{"compound": "SiOCH model surface of methylated a-SiO2 (2.8 Si-CH3/nm², 1.4 OH/nm²)", "system": "(1,3-cyclohexadiene)(p-cymene)ruthenium adsorbed on a full inhibitor layer of bis(dimethylamino)dimethylsilane (bound by SiMe2(NMe2)2 + H* → SiC4H12N* + C2H7N; 0.7 per nm²), 1.45 nm² cell", "method": "transition-state theory on ωB97M-V//r²SCAN+rVV10", "remark": "not checked against measurements; one patch of a glass that a learned potential made; the slab may have a lower form; with estimated vibrations", "Arrhenius activation energy E_a,des for desorption of the intact molecule, T = 250 °C [eV]": 0.87, "log10 of the rate coefficient for molecular desorption in s⁻¹ at 150 °C": 8.5, "log10 of the rate coefficient for molecular desorption in s⁻¹ at 250 °C": 10.5, "log10 of the rate coefficient for molecular desorption in s⁻¹ at 350 °C": 11.9}